rock-salt indium monophosphide, Sc atom occupying an In lattice site, 1 in 16
functional: DFT-HSE06
density of states within about 0.4 eV of the Fermi level: 0.379 states/eV per atom

Ta2Ni5 in C2/c, neutral Ta interstitial, 28-atom cell
functional: TM
density of states within about 0.4 eV of the Fermi level: 0.695 states/eV per atom

C₆NbTa₂V₃ in P4mm, tetragonal
functional: optPBE-vdW
density of states within about 0.4 eV of the Fermi level: 0.488 states/eV per atom

InPd₂SiSr in P4/nmm, tetragonal, Ca atom occupying a Sr lattice site, 25% Ca
functional: MS-B86bl
density of states within about 0.4 eV of the Fermi level: 0.502 states/eV per atom

MgAg2AsS4 in I-4, neutral As vacancy, 32-atom cell
functional: DFT-HSE06
density of states within about 0.4 eV of the Fermi level: 0.227 states/eV per atom

BiInTi₆ in Pm3̄, cubic, neutral missing Bi atom, 32-atom cell
functional: r2SCAN+SOC
density of states within about 0.4 eV of the Fermi level: 1.479 states/eV per atom

CaIr₂Ti₂ in I4/mmm, tetragonal
functional: OFR2
density of states within about 0.4 eV of the Fermi level: 0.723 states/eV per atom

CaCu₂Mg₂ in I4/mmm, tetragonal, neutral interstitial Cu, 25-atom cell
functional: DFT-r2SCAN
density of states within about 0.4 eV of the Fermi level: 0.440 states/eV per atom

L12 Pt₃Ti in Pm3̄m, cubic, In atom occupying a Pt lattice site, 4.17% In
functional: DFT-r2SCAN
density of states within about 0.4 eV of the Fermi level: 0.890 states/eV per atom

As₃B₂In₂Sb in P1, triclinic
functional: DFT-r2SCAN
density of states within about 0.4 eV of the Fermi level: 0.150 states/eV per atom

Ag₄MgY₃ in P4/mmm, tetragonal
functional: HSE12
density of states within about 0.4 eV of the Fermi level: 0.553 states/eV per atom

CoMo₁₅ in Pm3̄m, cubic, neutral missing Mo atom (site 1 of 4), 32-atom cell
functional: DFT-r2SCAN
density of states within about 0.4 eV of the Fermi level: 0.721 states/eV per atom
spin polarisation near the Fermi level: 5.36 %
net spin moment of the cell: 4.415 μB
largest spin moment on one atom: 1.824 μB

CaZn₆Zr₂ in P6/mmm, hexagonal
functional: DFT-PBEsol
density of states within about 0.4 eV of the Fermi level: 0.665 states/eV per atom

Cu₆O₈Y in Fm3̄m, cubic
functional: BEEF-vdW
density of states within about 0.4 eV of the Fermi level: 0.453 states/eV per atom

Nb₂C (niobium hemicarbide) in P3̄m1, trigonal
functional: optB86b-vdW
density of states within about 0.4 eV of the Fermi level: 0.508 states/eV per atom

V2W3N5 in Cm
functional: MS0
density of states within about 0.4 eV of the Fermi level: 0.501 states/eV per atom